DFT results

| crystal | space group | method | remark | result |
|---|---|---|---|---|
| tetragonal VPd$_{2}$Cu | P4/mmm | SevenNet-l3i5 (machine-learned potential) | - | single-crystal elastic constant C44 60.74 GPa; VRH Poisson's ratio 0.356; polycrystalline longitudinal sound velocity 4.501 km s⁻¹; shear sound speed (polycrystalline) 2.126 km s⁻¹; Θ$_{D}$ (elastic) 295.6 K |
| tetragonal CaZnBi | I4/mmm | PET-OMAD-S (machine-learned potential) | - | single-crystal elastic constant C44 1.63 GPa; VRH Poisson's ratio 0.413 |
| tetragonal Zr$_{8}$Co$_{2}$CuNi | P422 | PET-OMat-S (machine-learned potential) | - | single-crystal elastic constant C44 27.61 GPa; VRH Poisson's ratio 0.420; polycrystalline longitudinal sound velocity 4.200 km s⁻¹; shear sound speed (polycrystalline) 1.562 km s⁻¹; Θ$_{D}$ (elastic) 199.4 K |
| NiAs-type NiTe | - | PET-OMAD-S (machine-learned potential) | - | single-crystal elastic constant C44 35.59 GPa; VRH Poisson's ratio 0.348; polycrystalline longitudinal sound velocity 4.251 km s⁻¹; shear sound speed (polycrystalline) 2.052 km s⁻¹; Θ$_{D}$ (elastic) 262.5 K |
| PtAgCu3 | R3m | MACE-MPA-0 (machine-learned potential) | - | single-crystal elastic constant C44 38.65 GPa; VRH Poisson's ratio 0.344; polycrystalline longitudinal sound velocity 4.267 km s⁻¹; shear sound speed (polycrystalline) 2.083 km s⁻¹; Θ$_{D}$ (elastic) 288.4 K |
| HgZn5S4Te2 | R3 | PET-OMAD-S (machine-learned potential) | - | single-crystal elastic constant C44 21.11 GPa; VRH Poisson's ratio 0.316; polycrystalline longitudinal sound velocity 4.172 km s⁻¹; shear sound speed (polycrystalline) 2.163 km s⁻¹; Θ$_{D}$ (elastic) 253.8 K |
| Ga2TeSe | R-3m | PET-OMAD-S (machine-learned potential) | - | single-crystal elastic constant C44 20.44 GPa; VRH Poisson's ratio 0.336; polycrystalline longitudinal sound velocity 3.671 km s⁻¹; shear sound speed (polycrystalline) 1.825 km s⁻¹; Θ$_{D}$ (elastic) 216.9 K |
| rhombohedral ordered Cd$_{0.2}$Hg$_{0.8}$Se$_{0.2}$Te$_{0.8}$ | R3m | PBEsol | - | single-crystal elastic constant C44 12.19 GPa; VRH Poisson's ratio 0.355; polycrystalline longitudinal sound velocity 2.863 km s⁻¹; shear sound speed (polycrystalline) 1.357 km s⁻¹; Θ$_{D}$ (elastic) 141.4 K |
| hexagonal TlBr$_{2}$I | P6$_{3}$/mmc | LDA | - | single-crystal elastic constant C44 -1.37 GPa |
| tetragonal Co$_{2}$MnAl | P4/mmm | HSE06 | doubtful | single-crystal elastic constant C44 126.6 GPa; VRH Poisson's ratio 0.214; polycrystalline longitudinal sound velocity 5.616 km s⁻¹; shear sound speed (polycrystalline) 3.388 km s⁻¹; Θ$_{D}$ (elastic) 478.2 K |
| Au5Sn2 | P4/mmm | MACE-MPA-0 (machine-learned potential) | - | single-crystal elastic constant C44 3.46 GPa; VRH Poisson's ratio 0.479; polycrystalline longitudinal sound velocity 2.494 km s⁻¹; shear sound speed (polycrystalline) 0.502 km s⁻¹; Θ$_{D}$ (elastic) 61.79 K |
| cubic MgIr$_{2}$In | Fm$\bar{3}$m | r²SCAN | - | single-crystal elastic constant C44 115.7 GPa; VRH Poisson's ratio 0.287; polycrystalline longitudinal sound velocity 4.721 km s⁻¹; shear sound speed (polycrystalline) 2.578 km s⁻¹; Θ$_{D}$ (elastic) 341.3 K |